Crystal, Space group, System, Functional, Remark, Result
MoSi2, #139, Si-rich by 0.2 at.%, r2SCAN + transition-state theory with r2SCAN vibrations, this method missed its lab check on diffusion in compounds; a lower path may exist; may not be converged with the cell's size, "Arrhenius activation energy of the basal-plane mass-transport diffusion coefficient of Mo (not the tracer coefficient) at 300 °C 4.42 eV; common logarithm of the basal-plane net-transport diffusivity (not the tracer value) of molybdenum in cm²/s at 100 °C -63.6; common logarithm of the basal-plane net-transport diffusivity (not the tracer value) of molybdenum in cm²/s at 300 °C -42.7; common logarithm of the basal-plane net-transport diffusivity (not the tracer value) of molybdenum in cm²/s at 400 °C -36.9; in-plane (basal) D0 for net mass transport of Mo, non-tracer 0.0002 cm²/s; basal-plane activation volume ΔV* of the net-transport diffusion coefficient of Mo (not the tracer coefficient) -0.20 atomic volumes"
Ir(100) surface reaction *Ir(acac)3 → *Ir(acac)2 + *acac, -, acac: acetylacetonate, rev-vdW-DF2, this method missed its lab check; DFT didn't follow the whole path, activation energy (Ea) relative to the adsorbed reactant state 1.66 eV; TS energy vs. gas-phase reactant -1.46 eV
SiH3N(CH3)2* → SiH2N(CH3)2* + H* on Ni/Si-terminated NiSi(111) with 1.9 acac per nm², -, "1.54 nm² cell, acac: acetylacetonate", optB88-vdW//rev-vdW-DF2, the same calculation in rev-vdW-DF2 missed its lab check on clean surfaces' barriers; an adsorbed state may be short-lived; the saddle has no imaginary mode on a rigid slab, activation energy (Ea) relative to the adsorbed reactant state 0.36 eV
gas-phase abstraction Cu(acac)2 + NH2 → Cu(CH3C(O)CHC(CH2)O)(acac) + NH3, -, acac: acetylacetonate, transition-state theory with Eckart tunneling on ωB97M-V//ωB97X-D3(BJ), not checked against measurements, "log10 P_rxn (per collision, T = 100 °C, high-pressure limit) -7.2; log10 P_rxn (per collision, T = 200 °C, high-pressure limit) -6.6; log10 P_rxn (per collision, T = 300 °C, high-pressure limit) -6.2; log10 P_rxn (per collision, T = 400 °C, high-pressure limit) -5.8"
the gas-phase ligand exchange InCl3 + Si(CH3)3(N(CH3)2) → In(N(CH3)2)Cl2 + SiCl(CH3)3, -, -, transition-state theory with Eckart tunneling on ωB97M-V//ωB97X-D3(BJ), not checked against measurements; the pair may be trapped as a complex, log10 of the high-pressure-limit rate constant (cm³ molecule⁻¹ s⁻¹) at 100 °C -20.5; log10 of the high-pressure-limit rate constant (cm³ molecule⁻¹ s⁻¹) at 200 °C -19.7; log10 of the high-pressure-limit rate constant (cm³ molecule⁻¹ s⁻¹) at 300 °C -19.1; log10 of the high-pressure-limit rate constant (cm³ molecule⁻¹ s⁻¹) at 400 °C -18.7
TiAl, #123, "Br bound to the Al vacancy, Br coordinated by 8 Ti and 4 Al", r2SCAN, "run without spin, though r2SCAN would give the crystal moments", shortest bromine-titanium distance 2.72 Å; shortest bromine-aluminum distance 2.97 Å; off-centre distance of bromine from the closest ideal aluminum site (vacated) 0.25 Å
amorphous oxide with a metal composition of In:Ga:Zn = 1:2:1, -, "Ga atom (bonded to 4 O; 3.88 Å from the defect) at an O vacancy holding one H (charge +1; as H on metal; the missing O was bonded to 1 In and 2 Ga; nearest metals Ga at 1.8 Å, Ga at 2.2 Å, In at 3.3 Å, In at 3.4 Å and Ga at 3.5 Å)", r2SCAN, "not checked against measurements; a learned potential made the glass; without the cell's charged background, about 0.2 eV higher per unit of positive charge; with the core hole its sign may differ", initial-state Ga 1s core-level binding energy shift relative to the Ga average in the defect-free film 0.11 eV; change in the atom's initial-state Ga 1s binding energy on introducing the defect 0.02 eV
bixbyite In2O3, Ia-3, "Mo on In's site next to interstitial O, in its lowest form at each charge", HSE06, not checked against measurements, "lowest eigenvalue of the elastic dipole tensor in charge state +3, with the Fermi level at the VBM (positive for lattice expansion) 4.2 eV; middle eigenvalue of the elastic dipole tensor, charge state +3, EF at the valence band maximum (positive for lattice expansion) 7.3 eV; maximum eigenvalue of the elastic dipole tensor Pij for q = +3 and EF = E_VBM (positive = expansive) 10.7 eV"
amorphous gallium-zinc oxide (5:1 Ga:Zn), -, "Ga atom (bonded to 5 O at 1.80 to 2.29 Å), sample 3, generated by quenching, no defect introduced", r2SCAN, such values missed their lab check; a learned potential made the glass, nuclear quadrupole coupling constant C_Q of ⁷¹Ga 27.5 MHz; asymmetry parameter of the nuclear quadrupole interaction 0.06
α-cristobalite SiO2(101) slab with 4.9 single Si–OH groups per square nanometer of surface, -, "reaction O-Ta(NtBu)(NMe2)2* + H2O → O-Ta(NtBu)(NMe2)(OH)* + HNMe2 (co-reactant's ligand exchange; following O-H* + Ta(NtBu)(NMe2)3 → O-Ta(NtBu)(NMe2)2* + HNMe2; the grafted Ta is bonded to one O of the surface), cell area 1.63 nm²", r2SCAN+rVV10, -, ZPE contribution to the adsorption energy of the intact reactant 0.12 eV; ΔZPVE from isolated reactants to isolated products 0.09 eV
ordered Ga0.875Al0.125As, #216, "Sr_Al, alloy with an ordered atomic arrangement", r2SCAN, -, nearest-neighbor Sr-As distance (charge state 0) 2.80 Å; displacement of Sr from the lattice site in charge state 0 0.84 Å; nearest-neighbor Sr-As distance (charge state -1) 2.85 Å; displacement of Sr from the lattice site in charge state -1 0.84 Å
A-type La2O3, -, "Y_La-Hf_La complex, q = 0, S = 1/2, approximately C1 symmetry", HSE06, -, total net spin on hafnium atoms 0.00 electrons; total net spin on lanthanum atoms 0.48 electrons; total net spin on oxygen atoms 0.45 electrons; total net spin on yttrium atoms 0.07 electrons
HfO2, Pca21, "interstitial O, net spin 0 μB at charge +2 and 1 μB at charge +1, in a metastable form at charge +2", DD-r2SCAN, a lower electronic state was found; one charge is never the lowest (negative U); such values missed their lab check, "relaxation energy in charge state +2, from the equilibrium geometry of charge state +1 1.53 eV; relaxation energy in charge state +1, from the equilibrium geometry of charge state +2 4.42 eV"
V2AlC, #194, "Ta diffusing by the vacancy mechanism, replacing aluminum, with an aluminum-site vacancy as its partner", optB86b-vdW on r2SCAN geometries, the same calculation in r2SCAN missed its lab check, Ea for diffusion at constant cv 1.18 eV
gaseous Hf(MeCp)Me(OMe), -, name: methoxo(methyl)(methylcyclopentadienyl)hafnium, binary-encounter-Bethe (BEB) theory on G0W0 levels//ωB97X-D3(BJ), not checked against measurements, total electron-impact ionization cross section at 8 eV 0.621 Å²; total electron-impact ionization cross section at 10 eV 1.62 Å²; total electron-impact ionization cross section at 12 eV 3.26 Å²; total electron-impact ionization cross section at 15 eV 6.48 Å²; total electron-impact ionization cross section at 20 eV 12.7 Å²; total electron-impact ionization cross section at 30 eV 21.3 Å²
"Pca2₁ HfO2:C (3.12% anion-site substitution, 3.12% of O sites vacant for charge compensation)", -, fully relaxed Hf32C2O60 supercell, HSE06 on r2SCAN+rVV10 geometries, not checked against measurements, computed band gap (counting any defect levels) 1.72 eV
hydroxyl-covered wurtzite-type ZnO(0001) bearing 5.6 bridge-bonded OH groups per square nanometer, -, "O atom (in HO2; bonded to H and O, and to Zn of the surface; accepting an H bond from O, donating an H bond to O) of reacted H2O2 (split into HO2 (on Zn) and H (on O)), surface concentration Γ = 0.92 nm⁻²", r2SCAN ΔSCF on r2SCAN+rVV10 geometries, the slab has an unscreened polarization field; the slab's own field lowers the top's lines by roughly 0.2 eV against the substrate's; other products may be lower, "O 1s BE (vs. E_vac of the adsorbate-free surface, one-point calibration to experiment) 535.60 eV; O 1s CLS relative to the substrate component 2.33 eV; O 1s CLS in the initial-state approximation, relative to the substrate peak 1.34 eV"
CH3 adsorbed on Al-terminated θ-CuAl2(001) precovered with 2.2 Me-amd per nm², -, "1.83 nm² cell, Me-amd: N,N'-dimethylacetamidinate", rev-vdW-DF2, the layer has a lower arrangement that the search missed, net atoms-in-molecules (AIM) charge of the adsorbate -0.75 e; adsorbate-induced work function change 0.09 eV; highest unscaled harmonic adsorbate frequency ω_max 3021 cm-1
reaction Sc(Me-amd)Cp2* → Sc(CH3NC(CH3)NCH2)Cp2* + H* on Al/Sc-terminated Al3Sc(111) precovered with 2.0 (Cp) per nm², -, "2.03 nm² cell, Me-amd: N,N'-dimethylacetamidinate", harmonic transition-state theory on RPBE//rev-vdW-DF2, "may be too fast, as any rise to the separated fragments isn't counted; the reactant is unbound in this method, so this means little", log10 of the forward rate coefficient in s⁻¹ at 200 °C -0.8; log10 of the forward rate coefficient in s⁻¹ at 300 °C 1.4; log10 of the forward rate coefficient in s⁻¹ at 400 °C 3.0
zinc-blende ZnS, #216, "vanadium substitutional on Zn, spin magnetic moments of 2 and 3 μB in charge states +1 and 0, respectively", DD-r2SCAN, -, (0/1+) level relative to the valence band maximum 1.90 eV; (0/1+) level's depth below the conduction band minimum 2.03 eV
gas-phase protolysis Ti(N(CH3)2)3Cp + CH3OH → Ti(N(CH3)2)2(CH3O)Cp + HN(CH3)2, -, -, ωB97X-D3(BJ), -, d(Ti-N) for the reacting bond of reactant 1 1.91 Å; first-reactant Mayer bond order for the Ti–N bond that undergoes reaction 1.00; Hirshfeld charge q_Ti in reactant 1 0.44 e; reacting H-O bond distance in reactant 2 0.96 Å; Mayer bond order of the reacting H-O bond in the second reactant 0.98
the reaction CHCNH* → CCNH* + H* on Pt(111), -, -, r2SCAN+rVV10//rev-vdW-DF2, the same calculation in rev-vdW-DF2 missed its lab check, activation energy (Ea) relative to the adsorbed reactant state 0.74 eV
entrance-channel complex of the gas-phase MoBr4 + H2O2 → Mo(OOH)Br3 + HBr protolysis, -, spin multiplicity 3, ωB97X-D3(BJ), -, "S_rel (298 K, 1 bar, separated reactants as zero) -147.4 J/(mol K); sum of Hirshfeld charges on the atoms of the first reactant -0.11 e; net unpaired spin population on the atoms from the first reactant 1.97"
"aqueous oxidation of the Si-H bond of Si-H at a corner of a ten-atom cage cut from silicon and capped with H, as on a (111) face (a cluster model of silicon) by H2O2 with F⁻", -, "microsolvated by 3 additional waters, 1 M etchant with its components preassociated, oxidation via a stepwise route", PBE0-D3(BJ)/SMD//B3LYP-D4, this method missed its lab check, Gibbs free energy of activation ΔG‡ at 25 °C for the greatest climb from the reactants or any previously reached minimum 115.2 kJ mol⁻¹; lg(k/s⁻¹) per bond from Eyring theory at 25 °C and c(preassociated etchant) = 1 mol/L -7.4